DFT results

Calculations on Si substituting for Ti at the (131) twin boundary in C54 TiSi2 (2.74 solute atoms per nm², with a the shortest axis and c the longest) with r2SCAN + Landauer transport (remark: this method missed its lab check on pure metals' clean boundaries; may not be converged) yield a segregation-induced change in GB specific resistance of -0.13 fΩ m², a specific resistance of 1.81 fΩ m², an average electron reflection coefficient of 53.1 % and an areal Landauer conductance of 0.2926 ×10¹⁵ S/m².
With LAK on r2SCAN geometries, we obtain for an O atom (bonded to 3 In; 1.54 Å from the defect) at an O vacancy holding two H (charge +2; as one H on metal and a hydroxyl; the missing O was bonded to 3 In and 1 Ga; nearest metals In at 2.1 Å, Ga at 2.1 Å, In at 2.4 Å, In at 2.6 Å and In at 3.3 Å) in amorphous indium-gallium oxide (2:1 In:Ga) (remark: such values missed their lab check; a learned potential made the glass) a ¹⁷O QCC (C_Q) of -2.65 MHz.
With r2SCAN+rVV10, we obtain for wurtzite Al0.75Sc0.25N co-doped with Si on 4.17% of cation sites and C on 4.17% of anion sites (stress-free, one quasi-random Al34Sc12Si2C2N46 cell) a mean in-plane Born effective charge of Al (plane normal to c) of 2.61 e, an average Born effective charge of Al along the c axis of 2.72 e, a mean in-plane Born effective charge of Sc (plane normal to c) of 3.03 e, an average Born effective charge of Sc along the c axis of 3.30 e, a mean in-plane Born effective charge of Si (plane normal to c) of 2.96 e and an average Born effective charge of Si along the c axis of 3.45 e.
Calculations on SiH4 adsorbed on OH/H2O-terminated AlN(0001), 3 OH and 1 H2O per 4 top Al atoms (coverage 1.00 per nm², intact) with r2SCAN+rVV10 (remark: the slab has an unscreened polarization field; the surface is metastable, as it has a lower form) yield an energy cost of deforming the surface to its adsorbed geometry of 0.01 eV, an adsorbate deformation energy of 0.00 eV, an adsorbate-slab interaction energy, excluding deformation energies of -0.23 eV, an adsorption energy contribution from nonlocal vdW correlation of -0.12 eV, a change in zero-point energy upon adsorption of 0.04 eV and an ω_max of the adsorbate (harmonic) of 2247 1/cm.
Calculations on gaseous In(OH2) (name: aquaindium) with B2GP-PLYP-D3(BJ)//ωB97X-D3(BJ) (remark: not checked against measurements) yield a vertical ionization potential of 5.01 eV, an adiabatic ionisation potential (AIP) of 4.98 eV, an adiabatic electron affinity (anion is a weakly bound complex of fragments) of 0.44 eV and an E(neutral) − E(anion) at the optimised anion geometry (weakly bound fragments) of 0.56 eV.
With PBEsol (partly with r2SCAN force constants) + T-matrix and Boltzmann transport, we obtain for V on Si's site in diamond cubic Si [Fd-3m] (charge -1, 2 unpaired electrons, no free-carrier scattering, 1e20 defects/cm³, 300 K, relaxation-time approximation) (remark: the same calculation in r2SCAN missed its lab check on dopants that give free carriers; leaves out scattering by the defect's spin or reorientation; from a small supercell, whose images affect the defect strongly) a cut-off frequency below which phonon modes account for 50% of the lattice heat conduction of 1.4 THz and a phonon MFP at 50% thermal conductivity accumulation of 1500 nm.
With LAK ΔSCF on r2SCAN geometries, we obtain for an O atom (neighbours Zn at 1.96 Å (which has 4 O), Zn at 1.98 Å (4 O), In at 2.05 Å (4 O); 2.93 Å from the defect) at an O vacancy (charge +2; the missing O was bonded to 1 In and 2 Zn; nearest metals Zn at 1.9 Å, Zn at 2.3 Å, In at 2.4 Å, Zn at 3.3 Å and In at 3.3 Å) in a-InGaZnO4 obtained at a quenching rate of 270 K ps⁻¹ (remark: not checked against measurements; a learned potential made the glass; without the cell's charged background, about 0.2 eV higher per unit of positive charge) an O 1s core-level shift (CLS) from the mean O binding energy in the pristine film of -0.07 eV.
With transition-state theory on r2SCAN+rVV10, we obtain for the reaction [C2H5O]* + RuCp2 → C5H5* + [C2H5O]Ru(C5H5) (RuCp2 = bis(cyclopentadienyl)ruthenium) at a full inhibitor layer of ethanol (bound by EtOH → C2H5O* + ½ H2; 5.7 per nm²), less one molecule per cell, on bare Ru(0001) (1.57 nm² cell, gas at 10 Pa) (remark: not checked against measurements; a lower path may exist; an inhibitor lifts off the surface, over an unknown barrier; from a constrained structure, not a true saddle; the separated products may be too high; with estimated vibrations) a log10 of the site-normalized net reaction rate in s⁻¹ at 150 °C, with competing channels neglected of -13.7, a log10 of the site-normalized net reaction rate in s⁻¹ at 250 °C, with competing channels neglected of -11.2 and a log10 of the site-normalized net reaction rate in s⁻¹ at 350 °C, with competing channels neglected of -9.4.
Calculations on reacted ClF3 (split into Cl (on Ge) and 3 × F (on Ge)) on bare Ge(100), with buckled dimers (p(2×2)) (coverage 0.78 per nm²) with r2SCAN on r2SCAN+rVV10 geometries (remark: other products may be lower) yield a ΔVL on adsorption with respect to the adsorbate-free substrate of 1.09 eV.
With r2SCAN+rVV10, we obtain for the reaction Si-O + HF → Si-F + H-O of one molecule with one Si-O bond in Si42C10O64 model of amorphous silicon oxycarbide containing 9 at.% carbon and no hydrogen (at one 1.63 Å bond picked as typical, with the attacked Si bonded to 4 O, and the leaving O to 2 Si at an angle of 134° to the bond) (remark: not checked against measurements; the glass is a bond-switching model) a reactant complex energy with respect to the isolated molecule and the empty glass of -0.45 eV.
Calculations on an In atom (bonded to 5 O at 2.05 to 2.18 Å) in amorphous indium-zinc oxide (1:3 In:Zn) (defect-free, quenched sample 3) with r2SCAN with semicore states (remark: such values missed their lab check, which had only other elements; a learned potential made the glass) yield a ¹¹⁵In NQCC (C_Q) of 129 MHz.
With r2SCAN+rVV10 with HSE06 band edges, we obtain for a Si substitutional on Se in cristobalite-like germanium(IV) selenide [I-42d] (remark: a charge may not be stable; such peaks were too low in GaN) a PL peak position for radiative hole capture by the -1 charge state of 0.96 eV.
With PBE0-D3(BJ)//ωB97X-D3(BJ), we obtain for the gas-phase electron-impact dissociative ionization Rh(allyl) + e⁻ → allyl⁺ + Rh + 2e⁻ (remark: not checked against measurements; a ground state's spin is unsure; an atom's spin-orbit lowering may be too small) a 0 K thermochemical limit for the reaction of 11.07 eV.
With ωB97X-D3(BJ), we obtain for the encounter complex in the gas-phase protolytic reaction of Zn(C2H5)2 with CH3OH yielding Zn(C2H5)(CH3O) and C2H6 (singlet) a hydrogen–carbon distance for the bond that the reaction forms of 3.10 Å and a Mayer bond index of the H-C bond that the reaction creates of 0.00.
With r2SCAN+rVV10//rev-vdW-DF2, we obtain for CH3NH* → CH2NH* + H* on Al/Rh-terminated RhAl(110) (remark: not checked against measurements) a surface reaction energy ΔE, each adsorbate in its own cell of 0.13 eV.
With rev-vdW-DF2, we obtain for Co(CO)4 on Si-terminated CoSi2(111) a change in zero-point energy upon adsorption of 0.06 eV, a Bader charge on the adsorbate (net) of -0.83 e, a work function change upon adsorption at one adsorbate per 1.12 nm² of -0.06 eV and an ω_max of the adsorbate (harmonic) of 2053 1/cm.